First-principles data

With PBEsol on HSE06 geometries, we obtain for Re on Ga's site in wurtzite GaN [P63mc] (charge +3, spin 1/2, about Cs symmetry, nucleus: N with 1 Re at 1.86 Å and 3 Ga at 2.06 to 2.14 Å, 1.86 Å from the atom with the most spin) (remark: the sign means little, as η is near 1) a quadrupole coupling eQVzz/h of ¹⁴N of -0.33 MHz. Calculations on a defect pair of a C-on-Si antisite and P incorporated on the Si sublattice (CSi–PSi) in 4H-SiC (both on k sites of Si, spin moment 1 μB in charge state 0 and 0 μB in charge state -1) with r2SCAN (remark: one charge is never the lowest (negative U); such energies were too low in their lab check) yield a vertical photoionization energy (electron release from charge -1) of 0.82 eV and a vertical emission energy if radiative (hole capture at charge -1) of 1.78 eV. Calculations on the recoil ejection of WF2 from the surface of tungsten (110) (clean starting surface, added fluorine coverage 4.7 nm⁻²) (kick along the outward normal to the group WF2 as a whole with ligands that it shared with its neighbours, which has 10 W-W and 3 F-W bonds to the surface and whose W lies 1.52 Å below the highest atom, 0.85 nm² cell at 0 K) with r2SCAN (remark: this method missed its lab check on differences between elements' cohesive energies) yield a frozen-atom removal energy (to take neutral WF2 far away with every atom frozen) of 13.01 eV. With PBEsol ΔSCF on r2SCAN+rVV10 geometries, we obtain for an O atom (bonded to Ru, and to Hf of the surface) of intact adsorbed RuO4 on hydroxylated monoclinic HfO₂(1̄11) slab carrying 2.3 terminal OH groups, 2.3 bridging OH groups and 2.3 H₂O molecules per square nanometer of surface (surface coverage 0.76 nm⁻²) (remark: not checked against measurements; a bond of the surface opens; less sure, as electrons probably drifted into a level that the hole pulls down) a core-level O 1s binding-energy shift (relative to O bonded to Ru in gaseous RuO4) of -4.10 eV.